SrVO<sub>3</sub>F [P-62c, No. 190] by r2SCAN+rVV10 → crystal density 4.05 g/cm³, decomposition energy ΔE<sub>d</sub> (compound minus competing phases) 13 meV/atom, cohesive energy (E<sub>coh</sub>) 5.93 eV atom⁻¹
Ba<sub>3</sub>RhAs<sub>3</sub> [C2/m, No. 12], without spin polarization by r2SCAN → crystal density 5.62 g/cm³, cohesive energy (E<sub>coh</sub>) 4.04 eV atom⁻¹, Fermi-level density of states 0.203 per eV per atom
V11Co3 [P6/mmm] by r2SCAN → crystal density 6.93 g/cm³, cohesive energy (E<sub>coh</sub>) 4.69 eV atom⁻¹, Fermi-level density of states 0.825 per eV per atom
Ag<sub>2</sub>CuVTe<sub>4</sub> [P-42m, No. 111] by r2SCAN+rVV10 → crystal density 6.00 g/cm³, decomposition energy ΔE<sub>d</sub> (compound minus competing phases) 63 meV/atom, cohesive energy (E<sub>coh</sub>) 3.37 eV atom⁻¹
InTa<sub>3</sub>N<sub>6</sub> [Pbca, No. 61] by r2SCAN → crystal density 9.97 g/cm³, decomposition energy ΔE<sub>d</sub> (compound minus competing phases) 244 meV/atom, cohesive energy (E<sub>coh</sub>) 6.29 eV atom⁻¹, Fermi-level density of states 0.11 per eV per atom
Ba<sub>3</sub>Fe<sub>2</sub>Sc<sub>2</sub>Ge<sub>2</sub>O<sub>5</sub> [I4/mmm, No. 139] by r2SCAN → crystal density 5.59 g/cm³, decomposition energy ΔE<sub>d</sub> (compound minus competing phases) 37 meV/atom, cohesive energy (E<sub>coh</sub>) 5.56 eV atom⁻¹, Fermi-level density of states 0.17 per eV per atom
FeScAlCrTe6 [P21/m] by r2SCAN+rVV10 → crystal density 5.22 g/cm³, decomposition energy ΔE<sub>d</sub> (compound minus competing phases) 36 meV/atom, cohesive energy (E<sub>coh</sub>) 3.76 eV atom⁻¹
GeVO(PO<sub>4</sub>) [P-1, No. 2] by r2SCAN+U → crystal density 3.90 g/cm³, decomposition energy ΔE<sub>d</sub> (compound minus competing phases) 45 meV/atom
Zn<sub>3</sub>MoO<sub>6</sub> [P-42<sub>1</sub>m, No. 113] by r2SCAN → crystal density 5.50 g/cm³, decomposition energy ΔE<sub>d</sub> (compound minus competing phases) 72 meV/atom, cohesive energy (E<sub>coh</sub>) 4.48 eV atom⁻¹
NiCr2Se4 [C2/m] by r2SCAN+rVV10 → crystal density 6.15 g/cm³, cohesive energy (E<sub>coh</sub>) 4.01 eV atom⁻¹
Zn<sub>3</sub>MnVN<sub>4</sub> [P31m, No. 157] by r2SCAN → crystal density 5.52 g/cm³, decomposition energy ΔE<sub>d</sub> (compound minus competing phases) 151 meV/atom, cohesive energy (E<sub>coh</sub>) 3.87 eV atom⁻¹, Fermi-level density of states 0.26 per eV per atom
Nb<sub>2</sub>OTe<sub>2</sub> [C2/m, No. 12] by r2SCAN+rVV10 → crystal density 6.93 g/cm³, decomposition energy ΔE<sub>d</sub> (compound minus competing phases) 104 meV/atom, cohesive energy (E<sub>coh</sub>) 5.42 eV atom⁻¹, Fermi-level density of states 0.39 per eV per atom